First-principles data

We ran r2SCAN+rVV10 on tetragonal ordered Ga$_{0.5}$Al$_{0.5}$Sb (space group P-4m2, tetragonal) and found that its band gap pressure coefficient is 41.9 meV/GPa, its computed ∂E$_g$/∂(ln V) is -2.38 eV and its bulk modulus −V(∂P/∂V) is 56.7 GPa.
When triclinic C$_7$H$_5$NO$_5$ (space group P-1, triclinic) is calculated with r2SCAN+rVV10, the band gap pressure coefficient is -130 meV/GPa, the computed ∂E$_g$/∂(ln V) is 2.06 eV, the computed dE_g^dir/d ln V is 2.12 eV and the bulk modulus −V(∂P/∂V) is 15.8 GPa.
When Na3AlF6 (space group P21/c) is calculated with DFT (r2SCAN), the band gap pressure coefficient is 115 meV/GPa, the computed ∂E$_g$/∂(ln V) is -6.66 eV, the computed dE_g^dir/d ln V is -6.91 eV and the bulk modulus −V(∂P/∂V) is 58.1 GPa.
We ran DFT (r2SCAN) on orthorhombic Ag$_2$AuPS$_4$ (space group Fmm2, orthorhombic) and found that its band gap pressure coefficient is 41.1 meV/GPa, its computed ∂E$_g$/∂(ln V) is -1.84 eV, its computed dE_g^dir/d ln V is -0.59 eV and its bulk modulus −V(∂P/∂V) is 44.8 GPa.
When monoclinic ordered Cs$_{0.5}$Li$_{0.5}$Cl (space group C2/c, monoclinic) is calculated with r2SCAN+rVV10, the band gap pressure coefficient is 229 meV/GPa, the computed ∂E$_g$/∂(ln V) is -3.89 eV, the computed dE_g^dir/d ln V is -3.89 eV and the bulk modulus −V(∂P/∂V) is 17.0 GPa.
We ran DFT (r2SCAN) on TiP2S6 (space group Fdd2) and found that its band gap pressure coefficient is -63.3 meV/GPa, its computed ∂E$_g$/∂(ln V) is 0.70 eV, its computed dE_g^dir/d ln V is 0.73 eV and its bulk modulus −V(∂P/∂V) is 11.0 GPa.
When triclinic SrSn$_4$Se$_6$ (space group P1, triclinic) is calculated with r2SCAN+rVV10, the band gap pressure coefficient is -76.7 meV/GPa, the computed ∂E$_g$/∂(ln V) is 1.69 eV, the computed dE_g^dir/d ln V is 1.20 eV and the bulk modulus −V(∂P/∂V) is 22.0 GPa.
When ZnMn2F6 (space group Pnnm) is calculated with r2SCAN+U, the band gap pressure coefficient is -31.5 meV/GPa, the computed ∂E$_g$/∂(ln V) is 1.49 eV, the computed dE_g^dir/d ln V is 1.55 eV, the relative change in magnetic moment per unit volumetric strain, (dM/M)/(dV/V) is 0.04 and the bulk modulus −V(∂P/∂V) is 47.4 GPa.
We ran r2SCAN+rVV10 on NiPS3 (space group R-3) and found that its band gap pressure coefficient is -41.6 meV/GPa, its computed ∂E$_g$/∂(ln V) is 1.19 eV, its computed dE_g^dir/d ln V is 1.36 eV, its relative change in magnetic moment per unit volumetric strain, (dM/M)/(dV/V) is 0.10 and its bulk modulus −V(∂P/∂V) is 28.6 GPa.
When orthorhombic YCuSnSe$_3$ (space group Cmcm, orthorhombic) is calculated with DFT (r2SCAN), the band gap pressure coefficient is -23.7 meV/GPa, the computed ∂E$_g$/∂(ln V) is 1.24 eV and the bulk modulus −V(∂P/∂V) is 52.1 GPa.
When monoclinic Ca$_5$MnS$_6$ (space group C2/m, monoclinic) is calculated with DFT (r2SCAN), the band gap pressure coefficient is -55.3 meV/GPa, the computed ∂E$_g$/∂(ln V) is 3.56 eV, the computed dE_g^dir/d ln V is 3.63 eV, the relative change in magnetic moment per unit volumetric strain, (dM/M)/(dV/V) is 0.02 and the bulk modulus −V(∂P/∂V) is 64.3 GPa.
When elpasolite Rb2NaAlF6 (space group Fm-3m) is calculated with DFT (r2SCAN), the band gap pressure coefficient is 154 meV/GPa, the computed ∂E$_g$/∂(ln V) is -7.75 eV, the computed dE_g^dir/d ln V is -7.75 eV and the bulk modulus −V(∂P/∂V) is 50.4 GPa.
When orthorhombic LiAsF$_6$·H$_2$O (space group Imma, orthorhombic) is calculated with DFT (r2SCAN), the band gap pressure coefficient is -30.1 meV/GPa, the computed ∂E$_g$/∂(ln V) is 0.72 eV, the computed dE_g^dir/d ln V is 0.72 eV and the bulk modulus −V(∂P/∂V) is 24.0 GPa.
We ran DFT (r2SCAN) on orthorhombic LaYS$_3$ (lanthanum yttrium sulfide) (space group Pnma, orthorhombic) and found that its band gap pressure coefficient is -27.2 meV/GPa, its computed ∂E$_g$/∂(ln V) is 2.15 eV, its computed dE_g^dir/d ln V is 2.19 eV and its bulk modulus −V(∂P/∂V) is 79.0 GPa.
We ran DFT (r2SCAN) on orthorhombic CsV$_2$O$_4$(IO$_3$)$_3$ (space group Ima2, orthorhombic) and found that its band gap pressure coefficient is -94.5 meV/GPa, its computed ∂E$_g$/∂(ln V) is 2.75 eV, its computed dE_g^dir/d ln V is 2.80 eV and its bulk modulus −V(∂P/∂V) is 29.1 GPa.
When tetragonal Zr$_2$Pt$_2$InSb (space group I-42d, tetragonal) is calculated with DFT (r2SCAN), the band gap pressure coefficient is 9.7 meV/GPa, the computed ∂E$_g$/∂(ln V) is -1.38 eV, the computed dE_g^dir/d ln V is -1.38 eV and the bulk modulus −V(∂P/∂V) is 142 GPa.